First-principles data

Within r2SCAN meta-GGA, Rb2Cu3RhF12 (R-3m) is found to have a theoretical bandgap of 0.00 eV.

Bi2CuIrO8 (Cmmm) was studied in r2SCAN meta-GGA, where its elastic shear modulus equals 60.7 GPa, its modulus of elasticity in tension equals 160 GPa, its Poisson coefficient equals 0.32, its calculated density equals 8.94 g/cc, its modulus of hydrostatic compression equals 142 GPa and its elastic anisotropy index Aᵁ equals 2.6.

AgVSe2 (Pbcm) was studied in r2SCAN meta-GGA, where its average volume per atom equals 21.2 Å^3/atom.

Within r2SCAN meta-GGA, Li5TcO5 (C2/m) is found to have an electron effective mass m* of 2.20 m0.